S_Ti defect at a depth of 1.3 Å in Si-terminated C49-TiSi$_{2}$(021), axes a < c < b, S relaxes off the site / rev-vdW-DF2 (remark: the real surface would probably be partly covered by its own adatoms; metastable, as the impurity lies lower away from the site) / height h of S above the top atoms of the bare surface: 0.71 Å / shift of S from its lattice site: 2.14 Å / nearest S–Si separation: 2.26 Å / net Bader charge of S: -1.07 e / largest host-lattice atomic displacement u$_{max}$: 0.49 Å
S adsorbed on Sc-terminated ScSi(010), axes c < a < b, 1.7 S atoms/nm², most stable site / rev-vdW-DF2 / height h of S above the top atoms of the bare surface: 1.36 Å / nearest S–Si separation: 2.21 Å / net Bader charge of S: -1.34 e